First-principles data

| formula | symmetry | method | remark | ΔE_mix vs. P4/mmm BaCaTi2O6 and P4/mmm SrCaTi2O6 [meV/atom] |
|---|---|---|---|---|
| BaSrCa2Ti4O12 | I4/mmm | rigid-ion Morse (force field) | doubtful: the cell and its end members may not have kept one structure | 2.088 |